Calculations on BBi18CIn4Zr30 (space group No. 26) with r2SCAN yield a cell volume per atom of 22.6 A^3/atom.